First-principles data

PET-OMat-S (machine-learned potential) predicts that Sc2RuNi (Fm-3m) has a Voigt–Reuss–Hill shear modulus of 51.41 GPa, a Young's modulus E in the Hill approximation of 135.4 GPa, an elastic stiffness coefficient c11 of 185.4 GPa, an elastic stiffness coefficient c12 of 91.74 GPa, an elastic stiffness coefficient c44 of 54.70 GPa and a Poisson's ratio νH in the Hill approximation of 0.317.
PBEsol gives monoclinic Pb4SnS5 (C2/m, no. 12) a Voigt–Reuss–Hill shear modulus of 32.58 GPa, a Young's modulus E in the Hill approximation of 82.70 GPa, a Poisson's ratio νH in the Hill approximation of 0.269, a longitudinal acoustic velocity (polycrystalline average) of 3.764 km s⁻¹, a transverse acoustic velocity vT in polycrystalline form of 2.115 km s⁻¹ and a Debye temperature (elastic) of 238.8 K.